Crystal, Case, Theory, ⟨d⟩ of the stretching bonds [Å]
hydroxylated (101) face of α-cristobalite SiO₂ with 4.9 OH nm⁻² present as single silanols, "band of the O-H stretch of hydrogen-bonded OH bonded to Si (the 3rd highest in wavenumber of 4 such; one mode per cell) at the reacting site before the step Si-O-H* + HfCl4 → Si-O-HfCl3* + HCl (earlier: SiCl4 binds at O-H and loses Cl as HCl, then H2O replaces the grafted group's Cl with OH, releasing HCl (three times)), cell covering 1.6 square nanometres", rev-vdW-DF2, 0.992